DFT results

PBEsol predicts that O at the Σ13 (431)[$\bar{1}$11] STGB in bcc Mo (one segregated atom for every 1.01 nm² of boundary) (remark: the same calculation in r2SCAN missed its lab check) has an E$_{seg}$ at the most stable segregation site, relative to an interstitial site in bulk Mo (negative if bound) of -2.21 eV.

r2SCAN gives N at the coincidence interface of Mo(001) with TiN(001) (substituting for Mo 1.3 Å from the interface plane, one solute atom per 0.79 nm², matched at 8:9 surface cells, rotated by 45°, TiN strained by -0.7% and -0.7%) (remark: not checked against measurements; an idealized interface, with no sites tried inside the TiN; the solute relaxes over 1 Å off that site) a solute trapping energy relative to an interstitial site in bulk Mo, negative if trapped of -1.85 eV.